HSE06 predicts that VSiF₆ (R3̄) has an ion-clamped dielectric constant of 2.07, an index of refraction (n) of 1.44, a birefringence Δn of 0.006, a below-gap reflectance of 0.032 and an electronic part of the polarisability (α_el) of 5.77 Å³ per formula unit.
r²SCAN gives Y₃BiO₃ (C2/m) a maximum polar-mode LO frequency ω_LO of 576 1/cm.
r²SCAN predicts that Mg₃TeO₆ (R3) (at 300 kelvin) has a phonon frequency at 50% of cumulative κ_lat (grain size 100 nm) of 111 1/cm and a phonon frequency at 90% of cumulative κ_lat (grain size 100 nm) of 270 1/cm.
HSE06 gives Cu₂ZnSiTe₂S₂ (C2) an ion-clamped dielectric constant of 7.68, an index of refraction (n) of 2.77, a birefringence Δn of 0.119, a below-gap reflectance of 0.221 and an electronic part of the polarisability (α_el) of 28.8 Å³ per formula unit.